DFT results

r²SCAN+rVV10 with HSE06 band edges predicts that a Sr vacancy (VSr) in orthorhombic SrCaMgSbAs (Cmc21) (in the growth that favours it most) (remark: further charges may be stable) has an E_form at the VBM (q = +2) of 3.58 eV, an E_form at the VBM (q = +1) of 4.27 eV, an E_form at the VBM (q = 0) of 3.80 eV, an E_form at the VBM (q = -1) of 3.89 eV and an E_form at the VBM (q = -2) of 4.10 eV. DFT-r2SCAN gives a (001)-oriented surface of orthorhombic ScRhSi2 (Pnma) (outermost layer Sc, subsurface Si) a shift of the outer Sc atoms toward the vacuum, relative to the slab midplane of -0.11 Å.